{"compound": "Mo5Nb", "space_group": "Cmmm", "system": "in the unit cell of VMo5", "method": "HISS", "remark": "doubtful: the k-mesh, or the interpolation on it, may be too coarse", "density of states within about 0.2 eV of the Fermi level [states/eV per atom]": 0.397}
{"compound": "InPd2Sr", "space_group": "P63/mmc", "system": "uniaxially strained by -0.5% along [11-20]", "method": "HSE06", "density of states within about 0.2 eV of the Fermi level [states/eV per atom]": 0.377, "energy relative to the unstrained cell [meV/atom]": 0.248, "uniaxial stress, positive in tension [GPa]": -0.607}
{"compound": "Ti2Ga", "space_group": "P-62m", "method": "HSEsol", "density of states within about 0.2 eV of the Fermi level [states/eV per atom]": 0.420}
{"compound": "AgCuSi2Y", "space_group": "I-4m2", "method": "MS2", "density of states within about 0.2 eV of the Fermi level [states/eV per atom]": 0.200}
{"compound": "Co2Ge2Y", "space_group": "I4/mmm", "method": "r²SCAN", "density of states within about 0.2 eV of the Fermi level [states/eV per atom]": 0.515, "Drude plasma energy (mean over directions) [eV]": 3.931, "Drude plasma energy (in the basal plane) [eV]": 3.173, "Drude plasma energy (along c) [eV]": 5.121, "resistivity times mean free path, ρλ (mean over directions) [10⁻¹⁶ Ω m²]": 15.43, "resistivity times mean free path, ρλ (in the basal plane) [10⁻¹⁶ Ω m²]": 20.48}
{"compound": "CaCu2GaGe", "space_group": "I4mm", "method": "PBEsol", "density of states within about 0.2 eV of the Fermi level [states/eV per atom]": 0.409, "Drude plasma energy (mean over directions) [eV]": 6.109, "Drude plasma energy (in the basal plane) [eV]": 5.608, "Drude plasma energy (along c) [eV]": 7.005, "resistivity times mean free path, ρλ (mean over directions) [10⁻¹⁶ Ω m²]": 10.78, "resistivity times mean free path, ρλ (in the basal plane) [10⁻¹⁶ Ω m²]": 11.56}
{"compound": "ordered NbAs0.25P0.75", "space_group": "C2", "system": "biaxially strained by +0.75% in the (001) plane", "method": "PBEsol", "density of states within about 0.2 eV of the Fermi level [states/eV per atom]": 0.123, "energy relative to the unstrained cell [meV/atom]": 2.482, "mean in-plane stress, positive in tension [GPa]": 3.234}
{"compound": "CuAlTe2", "space_group": "R-3m", "method": "PBEsol", "density of states within about 0.2 eV of the Fermi level [states/eV per atom]": 0.470, "mean Fermi velocity [10⁵ m/s]": 5.925, "shear modulus (Hill average) [GPa]": 31.57, "Young's modulus (Hill average) [GPa]": 82.93, "elastic constant C11 [GPa]": 116.2, "elastic constant C12 [GPa]": 52.45}
{"compound": "Re3Si4", "space_group": "I4/mmm", "system": "at a pressure of 8 GPa", "method": "rSCAN", "density of states within about 0.2 eV of the Fermi level [states/eV per atom]": 0.372}
{"compound": "Al3Ru2", "space_group": "I4/mmm", "system": "uniaxially strained by +2% along [100]", "method": "r²SCAN", "density of states within about 0.2 eV of the Fermi level [states/eV per atom]": 0.242, "energy relative to the unstrained cell [meV/atom]": 4.419, "uniaxial stress, positive in tension [GPa]": 5.262}
{"compound": "Ge2Hf6Ni", "space_group": "P-62m", "system": "uniaxially strained by -1% along [0001]", "method": "r2SCAN+SOC", "density of states within about 0.2 eV of the Fermi level [states/eV per atom]": 0.759, "energy relative to the unstrained cell [meV/atom]": 0.617, "uniaxial stress, positive in tension [GPa]": -0.980}
{"compound": "HgNZr2", "space_group": "Cmcm", "method": "r2SCAN+D3(BJ)+SOC", "density of states within about 0.2 eV of the Fermi level [states/eV per atom]": 0.469}
{"compound": "PdRh", "space_group": "P-6m2", "system": "in the unit cell of PtPd", "method": "HSE06", "remark": "doubtful: the cells may be in different spin or electronic states, so their differences needn't come from the stated change", "density of states within about 0.2 eV of the Fermi level [states/eV per atom]": 0.569}
{"compound": "Co4CuZr5", "space_group": "P4/mmm", "method": "HSE06", "density of states within about 0.2 eV of the Fermi level [states/eV per atom]": 0.695}
{"compound": "BaGaInPd", "space_group": "R3m", "method": "r²SCAN", "density of states within about 0.2 eV of the Fermi level [states/eV per atom]": 0.707, "mean Fermi velocity [10⁵ m/s]": 4.350}
{"compound": "CaCuNiSi2", "space_group": "I-4m2", "method": "HSE06", "density of states within about 0.2 eV of the Fermi level [states/eV per atom]": 0.366, "shear modulus (Hill average) [GPa]": 53.49, "Young's modulus (Hill average) [GPa]": 137.1, "elastic constant C11 [GPa]": 184.2, "elastic constant C12 [GPa]": 40.37, "elastic constant C13 [GPa]": 80.70}
{"compound": "Nb2Si", "space_group": "P-62m", "method": "r2SCAN+SOC", "density of states within about 0.2 eV of the Fermi level [states/eV per atom]": 0.883}
{"compound": "Ga3Hf2Zn", "space_group": "R-3m", "method": "vdW-DF2", "density of states within about 0.2 eV of the Fermi level [states/eV per atom]": 0.476}
{"compound": "Pd4S", "space_group": "P-421c", "method": "r²SCAN", "density of states within about 0.2 eV of the Fermi level [states/eV per atom]": 0.498}
{"compound": "W2VSi2", "space_group": "P4/mbm", "method": "AM05+SOC", "density of states within about 0.2 eV of the Fermi level [states/eV per atom]": 0.809}
{"compound": "GeInN2Ti4", "space_group": "P-6m2", "method": "LDA", "density of states within about 0.2 eV of the Fermi level [states/eV per atom]": 0.530}
{"compound": "Pt2NiAl3", "space_group": "R3m", "system": "-0.5% biaxial strain in the (11-20) plane", "method": "HSE06", "density of states within about 0.2 eV of the Fermi level [states/eV per atom]": 0.349, "energy relative to the unstrained cell [meV/atom]": 0.173, "mean in-plane stress, positive in tension [GPa]": -0.288}
{"compound": "ZrAuAl", "space_group": "P-6m2", "method": "PBEsol", "density of states within about 0.2 eV of the Fermi level [states/eV per atom]": 0.632, "mean Fermi velocity [10⁵ m/s]": 3.982, "shear modulus (Hill average) [GPa]": 69.39, "Young's modulus (Hill average) [GPa]": 178.2, "elastic constant C11 [GPa]": 261.3, "elastic constant C12 [GPa]": 104.7}
{"compound": "Au6ScZr", "space_group": "P4/mmm", "method": "WC", "density of states within about 0.2 eV of the Fermi level [states/eV per atom]": 0.882}
{"compound": "MgRu4Zr", "space_group": "F-43m", "method": "PBEsol", "density of states within about 0.2 eV of the Fermi level [states/eV per atom]": 1.147, "shear modulus (Hill average) [GPa]": 49.57, "Young's modulus (Hill average) [GPa]": 138.1, "elastic constant C11 [GPa]": 249.5, "elastic constant C12 [GPa]": 197.5, "elastic constant C44 [GPa]": 76.23}
{"compound": "ZrCuIn", "space_group": "P63/mmc", "system": "on the lattice of ZrAuIn", "method": "PBEsol", "density of states within about 0.2 eV of the Fermi level [states/eV per atom]": 0.350, "Drude plasma energy (mean over directions) [eV]": 2.958, "Drude plasma energy (in the basal plane) [eV]": 3.087, "Drude plasma energy (along c) [eV]": 2.679, "resistivity times mean free path, ρλ (mean over directions) [10⁻¹⁶ Ω m²]": 27.35, "resistivity times mean free path, ρλ (in the basal plane) [10⁻¹⁶ Ω m²]": 25.01}
{"compound": "SnV3", "space_group": "P4/mmm", "method": "LDA", "density of states within about 0.2 eV of the Fermi level [states/eV per atom]": 0.922, "mean Fermi velocity [10⁵ m/s]": 2.306}
{"compound": "CuIr2Sc3", "space_group": "P4/mmm", "method": "PBEsol", "remark": "doubtful", "density of states within about 0.2 eV of the Fermi level [states/eV per atom]": 0.476}
{"compound": "Cu5Al", "space_group": "F-43m", "system": "on the lattice of Cu5Sn", "method": "MS-B86bl", "density of states within about 0.2 eV of the Fermi level [states/eV per atom]": 0.435}
{"compound": "Al2SiZr", "space_group": "I4/mmm", "method": "HSE06", "density of states within about 0.2 eV of the Fermi level [states/eV per atom]": 0.304, "mean Fermi velocity [10⁵ m/s]": 7.028}
{"compound": "BiCuIn2Sn", "space_group": "P3m1", "method": "HISS", "density of states within about 0.2 eV of the Fermi level [states/eV per atom]": 0.405}
{"compound": "PtRu7", "space_group": "Fmm2", "method": "TM", "density of states within about 0.2 eV of the Fermi level [states/eV per atom]": 0.876}